{"formula": "BaB2Se4", "sg": "Cc, #9", "xc": "r2SCAN+rVV10 shifted to the HSE06 gap", "direct-transition absorption onset at α = 1 × 10⁴ cm⁻¹ [eV]": 3.06, "computed energy difference ΔE (absorption onset minus band gap) [eV]": 0.14, "direct-transition absorption onset at α = 10 × 10⁴ cm⁻¹ [eV]": 3.57, "direct absorption coefficient at 589 nm [per μm]": 0.00, "photovoltaic efficiency limit of a 0.5 μm film from direct optical transitions [%]": 3.7}